Computed values

AuLi2As (space group Cmcm, orthorhombic) was studied in GGA-PBEsol, where its ΔH_f equals -0.57 eV atom⁻¹.

Within SG4, SnSi7C2Ge6 (space group Imm2, orthorhombic) is found to have a V/N of 18.2 Å³ per atom.

Within GGA-PBEsol, Zn3SeTe2 (space group P63mc) is found to have a V/N of 26.0 Å³ per atom.

Within LDA, MoZrSe3Te (space group P3m1, trigonal) (pressurized to 4 GPa) is found to have a V/N of 20.5 Å³ per atom.

Within LAK, PbLi2GeS3Se (space group Cm, monoclinic) is found to have a hole conductivity effective mass (directional harmonic mean) of 0.577 m_e.

Within r2SCANh, Sr3Al2As3P (space group C2) (+1.2% uniaxial strain along [100]) is found to have a theoretical E_g (direct) of 2.006 eV.

BaMgGa3 (space group I-4m2) was studied in GGA-PBEsol, where its density of states N(E) averaged over approximately E_F ± 0.2 eV equals 0.356 states/eV per atom, its arithmetic mean of the Voigt and Reuss shear moduli equals 33.08 GPa, its aggregate Young's modulus Y (VRH) equals 80.58 GPa, its elastic tensor component C11 equals 77.38 GPa, its elastic tensor component C12 equals 33.84 GPa and its elastic tensor component C13 equals 32.11 GPa.

Within optB88-vdW, CdInAs2 (space group P2/m, monoclinic) is found to have a density of states N(E) averaged over approximately E_F ± 0.2 eV of 0.428 states/eV per atom and a mean Fermi velocity ⟨v_F⟩ of 6.763 10⁵ m/s.

Within LDA, GaBiAg2S4 (space group I-4, tetragonal) (remark: doubtful) is found to have a m_e* of 0.64 m_e.

Within GGA-PBEsol, Zn2CdMgS3Se (space group Cm, monoclinic) is found to have a ΔH_f of -0.86 eV atom⁻¹.

SnHfO4 (space group C2/c, monoclinic) was studied in GGA-PBEsol, where its V/N equals 11.3 Å³ per atom.

Within HSE, Pd6Te3Se (space group R3, rhombohedral) is found to have a density of states N(E) averaged over approximately E_F ± 0.2 eV of 0.259 states/eV per atom.

Within GGA-PBEsol, In2Ga2AlP5 (space group R3m) is found to have a transverse sound velocity v_t of the polycrystalline aggregate of 3.152 km/s and an elastic Debye temperature θ_D of 371.5 K.

Within r²SCAN, GaInZn2Ag4 (space group Cmmm, orthorhombic) is found to have a minimum optical phonon frequency ω_min at the Γ point (imaginary modes negative) of 27.02 1/cm.

AlSc6N7 (space group Immm, orthorhombic) was studied in optB86b-vdW (remark: doubtful: it includes the strain energy of another functional's geometry), where its ΔH_f equals -2.01 eV atom⁻¹.

HfSnSe2Te2 (space group C2/m) (+2% biaxial strain in the (100) plane) was studied in rVV10 (remark: doubtful), where its unit cell dimension a equals 14.25 Å and its strain perpendicular to the (100) plane equals -2.178 %.